Calculated properties

## Mo at the Σ5 (210)[001] symmetric tilt grain boundary in fcc Cu, substituting for Cu 1.1 Å from the boundary plane, one solute atom per 0.86 nm²
r2SCAN meta-GGA results
remark: this method missed its lab check
segregation energy from a substitutional site in bulk Cu (negative if bound): 0.15 eV